First-principles data

compound & space group & case & theory & d(Sr–As) for the 3 closest As neighboring Sr or its starting site [Å] & d(Sr–As) for the 4th closest As atom among the neighbours of Sr and of its initial site [Å] \\
\hline
zinc-blende GaAs & F-43m & Sr on Ga's site, charge -1, Sr relaxed off the site & DFT-r2SCAN & 2.89 & 2.92 \\